YMg5Pt (P4/mmm) by DFT-PBEsol → calculated band-gap energy 0.00 eV
vacancy-ordered double perovskite Cs2PtCl6 (Fm-3m) by the Bethe-Salpeter equation (on r²SCAN's bands) → Bethe-Salpeter binding energy Eb of the first singlet exciton 1.961 eV, E(first bright exciton) − E(S1) 1572 meV, total oscillator strength of the first bright excitonic transition 1.01 per nm³, E(S1) − E(T1) 341.3 meV
CaNH (R3m) by DFT (r2SCAN) → crystal density 2.71 g/cm^3, formation energy with respect to competing phases 35 meV atom⁻¹, cohesive energy per atom 3.96 eV atom⁻¹
ordered GeTe0.5Se0.5 (#160) by r²SCAN+rVV10 → electron density-of-states effective mass 0.85 m₀, minimum directional electron effective mass 0.11 m₀, maximum directional electron effective mass 0.34 m₀, CB to CB+1 separation ΔE at the CBM k-point 0.40 eV, valence-band DOS effective mass 1.06 m₀, minimum eigenvalue of the hole effective-mass tensor 0.20 m₀
KPZn (#194) by hybrid DFT (HSE06) → heat of formation -0.53 eV atom⁻¹
Ba2ClP (#166) by G0W0 with spin-orbit coupling → calculated band-gap energy 2.27 eV
tantalum monosulfide (#187) by DFT (r2SCAN) → bulk modulus (K) 210 GPa, shear modulus 103 GPa, modulus of elasticity 265 GPa
CdCl2SSn (#63), gap: HSE06, wavelength: 589, thickness: 500 by r²SCAN with independent particles and HSE06's gap, at 589 nm → n at 589 nm (for ħω < direct Eg) 2.33, optical birefringence at λ = 589 nm (provided ħω is below the direct bandgap) 0.098